Calculated properties

formula; space group; case; theory; specific surface energy [J/m2]
Ag13Zn2; #2; (1-10) facet; r2SCAN meta-GGA; 0.97